Computed values

When Cs₄ZnP₂ (R-3m) (+1.6% equibiaxial strain in (0001), other strain components zero) is calculated with DFT-PBEsol (remark: doubtful), the mean electronic dielectric constant ε∞ is 5.233 and the orientationally averaged refractive index in the long-wavelength limit is 2.288.

We ran DFT-PBEsol on Rb₂CaClI₃ (Immm) and found that its mean electronic dielectric constant ε∞ is 3.097 and its orientationally averaged refractive index in the long-wavelength limit is 1.760.

When LiAgSO4 (I-4) is calculated with DFT (LDA), the mean electronic dielectric constant ε∞ is 2.663, the orientationally averaged refractive index in the long-wavelength limit is 1.632 and the optical birefringence (extraordinary minus ordinary) is 0.017.

When In₂H₂O₂SeS (Pm) is calculated with r2SCAN+D3(BJ)-ATM, the mean electronic dielectric constant ε∞ is 4.676 and the orientationally averaged refractive index in the long-wavelength limit is 2.162.

When SrLa2Se4 (Fd-3m) is calculated with r2SCAN+D3(BJ), the mean electronic dielectric constant ε∞ is 4.828, the orientationally averaged refractive index in the long-wavelength limit is 2.197 and the optical birefringence (extraordinary minus ordinary) is 0.000.

When Na₂LiN₉ (C2/m) is calculated with r2SCAN+D3(BJ), the mean electronic dielectric constant ε∞ is 2.480 and the orientationally averaged refractive index in the long-wavelength limit is 1.575.

When Sr5CaGeO8 (Immm) is calculated with DFT-PBEsol, the mean electronic dielectric constant ε∞ is 3.726 and the orientationally averaged refractive index in the long-wavelength limit is 1.930.

We ran DFT-r2SCAN on AlSb (F-43m) and found that its mean electronic dielectric constant ε∞ is 10.21, its orientationally averaged refractive index in the long-wavelength limit is 3.195 and its optical birefringence (extraordinary minus ordinary) is 0.000. In experiments on it, the electronic permittivity is 9.88 (zincblende, 300 K) and the refractive index is 3.2 (cubic, at 5000 nm).